B3LYP-D4/C-PCM with no outer waters run on [Rh(C3H4N2)(H2O)5]3+ (solvent: water), octahedral, singlet, ligand bound by 1 ring N, protonated at ring N; ligand, in any protonation state: pyrazole finished: Rh–N(ring) distance = 1.997 angstrom, shortest Rh–O(water) distance = 2.043 angstrom, length of the longest rhodium–water bond = 2.084 angstrom